r²SCAN+U gives orthorhombic Fe2NiLi2O5 (space group No. 63) a net magnetization of 0.0 μB/atom. r²SCAN+rVV10 gives triclinic Ti2CsO3N (space group No. 2) a net magnetization of 0.0 μB/atom. r²SCAN+rVV10 predicts that hexagonal Be3Eu3Si2As (space group No. 187) has a net magnetization of 2.4 μB/atom. r²SCAN gives rhombohedral Pb2Tl3Pd3Cs2 (space group No. 166) a net magnetization of 0.0 μB/atom. r²SCAN+rVV10 gives monoclinic MgH2SO4F2 (space group No. 15) a net magnetization of 0.0 μB/atom. r²SCAN+rVV10 gives AgFeCrF7 (space group Cc) a net magnetization of 0.0 μB/atom. r²SCAN gives AgTaS3 (space group C2/m) a net magnetization of 0.0 μB/atom. r²SCAN predicts that orthorhombic BeSiO6S (space group No. 19) has a net magnetization of 0.0 μB/atom. r²SCAN gives triclinic Fe3Br2Cl6 (space group No. 1) a net magnetization of 0.5 μB/atom. r²SCAN gives tetragonal MnPtC2N2 (space group No. 119) a net magnetization of 0.0 μB/atom. r²SCAN+rVV10 predicts that hexagonal TiClF3 (space group No. 176) has a net magnetization of 0.0 μB/atom. r²SCAN predicts that Tl4WO5 (space group I4) has a net magnetization of 0.0 μB/atom. r²SCAN+U gives orthorhombic FeCoCa2O5 (space group No. 46) a net magnetization of 0.0 μB/atom. GGA-PBE predicts that orthorhombic U2BaTe6 (space group No. 38) has a net magnetization of 0.5 μB/atom. r²SCAN+U+rVV10 predicts that SnMoCl6 (space group P2) has a net magnetization of 0.0 μB/atom. r²SCAN gives MgSiAs2 (space group Pmc21) a net magnetization of 0.0 μB/atom. GGA-PBE predicts that hexagonal Pt6HfSc (space group No. 194) has a net magnetization of 0.0 μB/atom. r²SCAN gives hexagonal Rh6CaAs4 (space group No. 187) a net magnetization of 0.0 μB/atom. r²SCAN predicts that cubic NiCo4Sc (space group No. 216) has a net magnetization of 1.1 μB/atom. r²SCAN+rVV10 predicts that monoclinic VFeOF6 (space group No. 4) has a net magnetization of 0.0 μB/atom. GGA-PBE gives hexagonal CoTaB (space group No. 189) a net magnetization of 0.0 μB/atom. r²SCAN+U predicts that MnFe2O3(OH)3 (space group Pmn21) has a net magnetization of 0.0 μB/atom. HSEsol gives BeGaBS4 (space group P1) a net magnetization of 0.0 μB/atom. r²SCAN predicts that tetragonal ordered Hf0.4Zr0.6O2 (space group No. 139) has a net magnetization of 0.0 μB/atom. r²SCAN gives CsZnBrCl3 (space group P1) a net magnetization of 0.0 μB/atom. GGA-PBE gives Li2(N3)Cl (space group P-4m2) a net magnetization of 0.0 μB/atom. r²SCAN gives tetragonal In3Pd2Y12 (space group No. 139) a net magnetization of 0.1 μB/atom. r²SCAN predicts that rhombohedral NbThN2 (space group No. 166) has a net magnetization of 0.0 μB/atom. r²SCAN+rVV10 gives tetragonal TiBeCu2S4 (space group No. 111) a net magnetization of 0.0 μB/atom. GGA-PBE predicts that tetragonal InSc2Ce (space group No. 123) has a net magnetization of 0.0 μB/atom. GGA-PBE predicts that Os8IrB (space group P-6m2) has a net magnetization of 0.0 μB/atom. r²SCAN+rVV10 predicts that rhombohedral CuBi2CsS4 (space group No. 160) has a net magnetization of 0.0 μB/atom.